Computed values

According to PBEsol, Hf2GaC (R-3m) has a near-Fermi-level density of states (DOS, window half-width ≈ 0.2 eV) of 0.279 states/eV per atom, an average v_F of 6.294 10⁵ m/s, a polycrystalline shear modulus in the Voigt-Reuss-Hill approximation of 100.2 GPa, a Young's modulus (Voigt–Reuss–Hill average) of 245.0 GPa, a second-order elastic constant C11 of 315.0 GPa and a second-order elastic constant C12 of 70.32 GPa.